First-principles data

With PBEsol, we obtain for InLi₂Sb (space group P4/mmm, no. 123) a unit cell dimension a of 3.363 Å.

Calculations on AlInO₃ (space group R3c, no. 161) with r2SCAN yield a computed minimum direct energy gap of 3.138 eV.

Calculations on GaInO₄Zn (space group R3m, no. 160) (-0.8% biaxial strain in the (0001) plane) with PET-OMat-S+D3(BJ) (machine-learned potential) yield an E_strain of 1.292 meV atom⁻¹ and an average of the two in-plane principal stresses (tension taken as positive) of -2.163 GPa.

With PBEsol, we obtain for As₃Ca₅H (space group P6₃/mcm, no. 193) (+2% biaxial strain in the (0001) plane, other dimensions held) a computed E_gap of 0.3 eV.

Calculations on CuAgBr2 (space group R3m) with SevenNet-l3i5 (machine-learned potential) yield a bulk modulus K of 31 GPa.

With SCAN, we obtain for Ge₃Si₇W₅ (space group Fmm2, no. 42) (+1.5% biaxial strain in the (001) plane) a near-Fermi-level density of states (DOS, window half-width ≈ 0.4 eV) of 0.135 states/eV per atom.

With PBE+D3(BJ), we obtain for a sheet of Bi2Sb4Se6Te3 (+2.4% biaxial strain in its plane) a computed E_gap of 0.6 eV.

Calculations on Cu₃KO₂ (space group R3̄m, no. 166) with WC yield a m_e* of 1.37 m0.